{"compound": "tetragonal CaAuCdGe2", "space_group": "#119", "method": "PBEsol", "volume [Å³/atom]": 20.8}
{"compound": "tetragonal LiClF", "space_group": "#139", "method": "PBEsol", "volume [Å³/atom]": 14.5}
{"compound": "trigonal Zn3Hg3Se5Te", "space_group": "#156", "method": "SG4", "volume [Å³/atom]": 26.4}
{"compound": "hexagonal Mg7Zn", "space_group": "#187", "system": "-1% uniaxial deformation along [1-100]", "method": "HSE06", "volume [Å³/atom]": 21.5}
{"compound": "orthorhombic MoCoNi2Si5", "space_group": "#44", "system": "+2% biaxial strain parallel to (100)", "method": "GFN1-xTB (tight binding)", "volume [Å³/atom]": 15.8}
{"compound": "triclinic AuFeClBr3", "space_group": "#1", "method": "MACE-MPA-0 (machine-learned potential)", "remark": "doubtful: it relaxed to a cell whose proportions differ from the given one's by over 8%", "volume [Å³/atom]": 41.0}
{"compound": "C15b MgYNi4", "system": "+2% uniaxial deformation along [110]", "method": "PET-OMat-S (machine-learned potential)", "volume [Å³/atom]": 14.3}
{"compound": "triclinic C28H18P6", "space_group": "#2", "method": "rVV10", "remark": "doubtful: it relaxed to a cell whose proportions differ from the given one's by over 8%", "volume [Å³/atom]": 12.0}
{"compound": "Ba4SnBr10", "space_group": "I4/m", "method": "PET-MAD-S 1.6 (machine-learned potential)", "volume [Å³/atom]": 36.8}
{"compound": "monoclinic Ti2WAl2", "space_group": "#12", "method": "HSEsol", "volume [Å³/atom]": 15.6}
{"compound": "hexagonal Ir9Pt", "space_group": "#187", "method": "PBEsol", "volume [Å³/atom]": 14.2}
{"compound": "CeOBiS2", "space_group": "P4/nmm", "method": "rev-vdW-DF2", "volume [Å³/atom]": 21.5}
{"compound": "tetragonal PdPt4Ni3", "space_group": "#139", "method": "r2SCAN", "volume [Å³/atom]": 13.7}
{"compound": "ZrSnS2Se2", "space_group": "C2/m", "method": "rVV10", "volume [Å³/atom]": 25.3}
{"compound": "monoclinic Sn2GeCdSe4", "space_group": "#6", "method": "r2SCAN+rVV10", "volume [Å³/atom]": 25.5}
{"compound": "rhombohedral SrFeSb2O6", "space_group": "#146", "method": "MACE-MPA-0 (machine-learned potential)", "volume [Å³/atom]": 15.9}
{"compound": "AuCd2AlTe4", "space_group": "I-42m", "method": "AM05", "volume [Å³/atom]": 32.0}
{"compound": "orthorhombic HfTiAu8Zn6", "space_group": "#65", "system": "-1.2% uniaxial deformation along [100]", "method": "r2SCAN", "volume [Å³/atom]": 16.3}
{"compound": "rhombohedral HgZnSSe", "space_group": "#160", "method": "LDA", "volume [Å³/atom]": 23.1}
{"compound": "V2NiRh", "space_group": "Cmcm", "system": "+1% uniaxial strain along [100]", "method": "r2SCAN", "volume [Å³/atom]": 12.7}
{"compound": "tetragonal Sr2RuZnO6", "space_group": "#87", "method": "r2SCAN+D3(BJ)-ATM", "volume [Å³/atom]": 12.1}
{"compound": "monoclinic Mo2WIn3O12", "space_group": "#12", "method": "PBEsol", "volume [Å³/atom]": 12.0}
{"compound": "CaSn2S3", "space_group": "P-3m1", "method": "HSE06", "volume [Å³/atom]": 24.5}
{"compound": "Pt5Pd2Zn", "space_group": "I4/mmm", "system": "-2.4% biaxial strain in the (100) plane", "method": "PBEsol", "volume [Å³/atom]": 14.4}